DFT results

Task: estimate the r2SCAN result for the Ca2Pd2Bi (010) surface (space group #71).
Answer: surface energy 0.8 J/m²